At the DFT-PBEsol level, Be4ZnTe5 (I-4m2) shows a directional harmonic mean hole mass ⟨1/m_h*⟩⁻¹ of 0.284 mₑ.
At the DFT-HSE06 level, InAl3P2SbAs (#8) ((100) in-plane biaxial strain of +2%, no out-of-plane cell relaxation) shows a computed E_g (direct) of 1.415 eV, a directional harmonic mean hole mass ⟨1/m_h*⟩⁻¹ of 0.242 mₑ, a strain energy E_s of 10.22 meV/atom and an average in-plane normal stress (+ tensile, − compressive) of 3.246 GPa.
According to DFT-r2SCAN, Zr2Sn (#129) has a ρ_calc of 7.242 g/cm^3, a mean nearest-neighbour (NN) spacing of 2.947 Å, an a-axis lattice constant of 4.138 Å, a c-axis lattice parameter of 8.067 Å and an average Sn-site bond length (9 nearest neighbors) of 3.013 Å.
According to DFT (LDA), Na3Ba3As2Bi (#189) (remark: doubtful: it includes the strain energy of another functional's geometry) has a ΔH_f of -0.95 eV atom⁻¹.
According to DFT (LDA), AuSnSb (#129) has a computed band gap of 0.00 eV.
According to DFT-HSE06, NiPtCuAl3 (#25) (P = 7.5 GPa) has a density of electronic states g(E) within roughly 0.2 eV on either side of the Fermi level of 0.265 states/eV per atom.
At the DFT (LDA) level, CaTl2Bi2 (P63/mmc) shows an atomic volume of 34.2 Å3/atom.
According to DFT-r2SCAN, SrY2S3 (#164) (ordered, space group P-3m1, 17% unlike pairs) has a computed band gap of 0.00 eV.
At the WC level, Ba2Ca2Sb2Se (#139) shows a lowest Γ-point phonon frequency excluding acoustic modes (imaginary reported as negative) of 30.79 cm^-1.
At the DFT-HSE06 level, MnRh2S4 (#227) shows a computed E_g (direct) of 1.931 eV and a largest atomic spin magnetic moment of 4.386 Bohr magnetons.
At the DFT-PBEsol level, TaCr3Al2C2 (P3m1) (remark: without LO-TO splitting) shows a highest phonon wavenumber at q = 0 (without LO–TO splitting) of 707 cm^-1.
At the DFT-PBEsol level, Ba4Pt (#221) shows a lowest Γ-point phonon frequency excluding acoustic modes (imaginary reported as negative) of 41.78 cm^-1.
According to DFT-PBEsol, TiCrIrZn (#216) has a net spin moment of 0.73 μB per atom.
According to DFT-HSE06, BaTeBr (#71) has a computed E_g (direct) of 1.698 eV.
At the GFN1-xTB (tight binding) level, In3Al3P4As2 (#156) (under biaxial strain of +3% in the (0001) plane) shows a strain energy E_s of 14.62 meV/atom and an average in-plane normal stress (+ tensile, − compressive) of 3.261 GPa.
At the DFT-HSE06 level, LaNiAl (#187) (remark: doubtful: it includes the strain energy of another functional's geometry) shows a ΔH_f of -0.41 eV atom⁻¹.